CrMn2AsN (I-42m) | r2SCAN | resistivity times mean free path along worst axis 89.5 ×10⁻¹⁶ Ω m²
rhombohedral Hf1 S2 Sn1 (R-3m) | r2SCAN | resistivity times mean free path along worst axis 24.6 ×10⁻¹⁶ Ω m²
tetragonal Au4 F1 Rb6 (P4/mnc) | r2SCAN | resistivity times mean free path along worst axis 90.3 ×10⁻¹⁶ Ω m²
orthorhombic Cu1 Fe1 Pd4 (Cmmm) | r2SCAN | resistivity times mean free path along worst axis 14.2 ×10⁻¹⁶ Ω m² | spin polarisation of current 42 %